Calculated properties

scandium zirconium oxide (Sc2Zr2O7) (C2/m), (010) surface, 13.3 Å thick film | optB88-vdW | γ_surf: 1.24 J m⁻²